DFT results

rev-vdW-DF2 run on atomic Cl adsorbed on Co/Si-terminated CoSi(100) precovered with 13.7 Si per nm², 1.17 nm² cell finished: minimum adsorbate–surface Cl–Si distance = 2.10 Å